Computed values

With transition-state theory on r²SCAN+rVV10, we obtain for the reaction O-SiMe2Cl* + NH3 → O-SiMe2(NH2)* + HCl (co-reactant's ligand exchange; following O-H* + SiMe2Cl2 → O-SiMe2Cl* + HCl; the grafted Si is bonded to one O of the surface) on α-cristobalite SiO₂(101) slab with 4.9 single Si–OH groups per square nanometer of surface (lateral cell size 1.63 nm²) (remark: this method missed its lab check on barriers; a higher saddle may lie on the way; the products lie above the transition state) a base-10 logarithm of the forward reaction rate constant (s⁻¹) from the adsorbed complex at 300 °C of 4.3 and a base-10 logarithm of the forward reaction rate constant (s⁻¹) from the adsorbed complex at 400 °C of 5.3.
Calculations on the reaction SiH3* → SiH2* + H* (further dissociation; following SiH3(NiPr2) → SiH3* + NiPr2*; the grafted Si is bonded to one N of the surface) on bare β-Si3N4(0001) (lateral cell size 1.50 nm²) with transition-state theory on RPBE//r²SCAN+rVV10 (remark: not checked against measurements) yield a log₁₀(k/s⁻¹) for barrier crossing at 100 °C of 5.9, a log₁₀(k/s⁻¹) for barrier crossing at 200 °C of 7.2, a log₁₀(k/s⁻¹) for barrier crossing at 300 °C of 8.1 and a log₁₀(k/s⁻¹) for barrier crossing at 400 °C of 8.6.